Computed values

Formula & Space group & Case & Theory & Remark & Result \\
\hline
beta-Ga2O3 & C2/m & Mg on Ga's site next to Si on Ga's site, charge +1, spin 1/2, on the Ga site with 4 O at a mean 1.84 Å and the Ga site with 6 O at a mean 2.00 Å, about C1 symmetry, nucleus: O with 2 Ga at 1.92 to 2.09 Å and 1 Mg at 2.14 Å, with the most spin & HSE06 hybrid DFT & - & ¹⁷O A_iso -51.9 MHz; ¹⁷O anisotropic hfi parameter (A∥ − a)/2 -130 MHz; oxygen-17 quadrupole coupling constant (QCC) -14.2 MHz; asymmetry parameter η 0.39; Voronoi spin population of the atom 0.882 electrons; s-orbital spin population in the atom's PAW sphere 0.013 electrons \\
4H-CSi & - & substitutional iron on the silicon site (Fe_Si), on the hexagonal site of Si, net spin 3 μB at charge +1 and 4 μB at charge 0 & HISS + one-dimensional multiphonon theory with HSE06 coupling & the spin is unsure; from an extrapolated curve; such values missed their lab check badly, and real capture can be far faster & direct multiphonon hole capture cross-section at 300 K, charge state 0 8.8e-15 cm² \\